Computed values

| crystal | method | remark | result |
|---|---|---|---|
| BeS(110)/hexagonal GaN(10-10) interface | r2SCAN+rVV10 | - | work of separation 0.826 J/m²; shortest distance across 1.59 Å; interface dipole 0.829 eV |
| Yb/BeTe(110) metal-semiconductor junction | r2SCAN with HSE06 band edges | this method failed a lab check: a barrier's change between two contacts on one III–V crystal; this method failed a lab check: a barrier's change between two nitrides or other such compounds on Si or Ge | electron barrier 0.917 eV; hole barrier 1.49 eV |
| CoSi(100) contact on YCuO2(11-22) | r2SCAN+rVV10 with HSE06 band edges | this method failed a lab check: a barrier's change between two metals on one substrate | electron barrier 2.36 eV; hole barrier 1.57 eV |
| Ge(111)/CaO(100) interface | r2SCAN+rVV10 | - | work of separation 0.801 J/m²; shortest distance across 1.93 Å; interface dipole 3.35 eV |